{"formula": "In3NiY3Si2", "sg": "No. 157", "case": "neutral Ni(In) center, pure-element reservoirs, 27-atom supercell", "xc": "GGA-PBEsol", "defect formation energy [eV]": -0.11}
{"formula": "SnSrS2F", "sg": "No. 129", "xc": "r2SCAN+SOC", "volume [Å3/atom]": 21.5}
{"formula": "Sn2Sc6Si", "sg": "No. 189", "case": "(10-10) surface, 13.3 Å thick film", "xc": "HSE", "work function φ [eV]": 3.60}
{"formula": "ordered Sn0.375Ge0.625", "sg": "No. 8", "case": "Al(Sn) center (site 3 of 3), 1-in-12 replacement", "xc": "DFT-LDA", "electronic density of states near the Fermi level (within about 0.4 eV) [states/eV per atom]": 0.124}
{"formula": "MgSc2Hf", "sg": "P4/mmm", "xc": "optB88-vdW", "electronic density of states near the Fermi level (within about 0.4 eV) [states/eV per atom]": 1.094}
{"formula": "ZnKP", "sg": "No. 194", "case": "(11-20) surface, 8.1 Å thick film", "xc": "GAM", "valence band maximum below the vacuum level [eV]": 3.72}
{"formula": "RhCu2Se4", "sg": "No. 10", "xc": "BEEF-vdW", "electronic density of states near the Fermi level (within about 0.4 eV) [states/eV per atom]": 0.437}
{"formula": "Ag2CdSiS3Te", "sg": "Cm", "xc": "GGA-PBEsol", "transverse acoustic velocity v_T in polycrystalline form [km/s]": 1.807, "θ_D^el [K]": 211.9}
{"formula": "Ga2Pd2LaBa", "case": "(11-20) surface slab, thickness ~9 Å, Sn replacing the outermost Ga atoms", "xc": "HSE", "work function φ [eV]": 3.52}
{"formula": "half-Heusler AlLiSi", "case": "Sb(Si) center, 1-in-16 replacement", "xc": "GGA-PBEsol", "ΔE_sub [eV]": 0.28}
{"formula": "In3GaAs2Sb2", "sg": "Amm2", "xc": "WC", "calculated occupied-unoccupied gap [eV]": 0.000}
{"formula": "Ag3CuCs4O4", "sg": "No. 42", "xc": "r2SCAN+D3(BJ)", "electron effective mass [m_0]": 0.40}
{"formula": "ScNi2Pt2Au", "sg": "Imm2", "xc": "r²SCAN", "remark": "doubtful: the cell and its end members may not have kept one structure", "energy of mixing ΔE_mix (reference states: ScNi4Au and ScPt4Au, both in space group F-43m) [meV per atom]": -73.72}
{"formula": "Ga4CoRh2La", "sg": "No. 166", "xc": "GGA-PBEsol", "electronic density of states near the Fermi level (within about 0.2 eV) [states/eV per atom]": 0.416, "isotropic shear modulus μ (Hill approximation) [GPa]": 57.89, "Young's modulus E in the Hill approximation [GPa]": 150.3, "c11 [GPa]": 232.6, "c12 [GPa]": 105.1, "c13 [GPa]": 78.32}
{"formula": "SnNiSc", "sg": "No. 216", "xc": "MS2", "electronic density of states near the Fermi level (within about 0.4 eV) [states/eV per atom]": 0.896}
{"formula": "InGa3As3Bi", "sg": "No. 8", "xc": "HSE", "calculated E_g [eV]": 0.00}
{"formula": "ZnMg2O3", "sg": "No. 65", "case": "In(Mg) center (site 1 of 3), 1-in-16 replacement", "xc": "HSE", "calculated maximum gap around the Fermi energy [eV]": 3.433, "calculated occupied-unoccupied gap [eV]": 0.000}
{"formula": "Mn4MoV5", "sg": "No. 123", "xc": "GGA-PBEsol", "minimum optical phonon frequency ω_min at the Γ point (imaginary modes negative) [cm^-1]": 66.02}
{"formula": "Zn3Ni2Hf2", "sg": "No. 12", "case": "(100) surface, 12.3 Å thick film", "xc": "DFT-LDA", "electronic density of states near the Fermi level (within about 0.2 eV) [states/eV per atom]": 0.677}
{"formula": "Pd12W", "sg": "No. 204", "case": "Co(Pd) center, 1-in-24 replacement", "xc": "HSE", "ΔE_sub [eV]": -0.81}
{"formula": "CaLiNaBr4", "sg": "No. 8", "xc": "HSE06+BSE", "lowest direct exciton binding energy [eV]": 0.863, "lowest bright exciton energy [eV]": 5.015, "n_BSE(589 nm)": 1.920}
{"formula": "Sc2AsPO8", "sg": "No. 38", "xc": "GAM", "ΔE_f [eV/atom]": -2.32}
{"formula": "Al4GaN2As3", "sg": "No. 160", "case": "(11-20) surface, 7.3 Å thick film", "xc": "HSE", "remark": "doubtful: the cells may differ in a second way, such as a distortion that only some of them made, so their differences needn't come from the stated change", "calculated E_g [eV]": 2.10}
{"formula": "Ni4MnGe", "case": "(100) surface slab, slab thickness of about 11 Å, indexed in the ordered cell, Ni atoms nearest the surface replaced with Pd", "xc": "r²SCAN", "net spin moment [μB per atom]": 0.79}